Computed values

| Formula | System | Method | Remark | Iridium 4f7/2 electron binding energy below the Fermi level after calibration against a single experimental peak [eV] | Ir 4f7/2 binding energy shift relative to the substrate peak [eV] |
|---|---|---|---|---|---|
| Ir(111) with a quarter monolayer of O adsorbed at fcc hollows in a (2×2) pattern | surface Ir atom (bonded to 9 Ir, and to Cl of the adsorbate; 1.2 Å below the adsorbate-free surface's top heavy atom; one of 2 alike) beside intact adsorbed BCl3, 0.98 nm⁻² coverage | PBEsol ΔSCF on r²SCAN+rVV10 geometries | its lab check passed, but had no case like this; partly dissociated, with a bond stretched by over 18%; a bond of the surface opens | 60.52 | -0.29 |